We ran LDA on Cu2Ni [#164] (remark: doubtful: it includes the strain energy of another functional's geometry) and found that its ΔHf is 0.0 eV atom⁻¹.